{"formula": "HfZr3N4", "sg": "Pmmm, #47", "xc": "DFT (PBEsol)", "average DOS within approximately ±0.2 eV of the Fermi level [states/eV per atom]": 0.313, "Hill shear modulus [GPa]": 165.9, "Hill Young's modulus EH [GPa]": 414.2, "Poisson's ratio νH in the Hill approximation": 0.248, "vL (polycrystal) [km/s]": 7.410, "transverse wave speed cT in a polycrystalline solid [km/s]": 4.288}
{"formula": "Cs3SO4H", "sg": "P-43m, #215", "xc": "MS2", "E_f [eV per atom]": -1.57}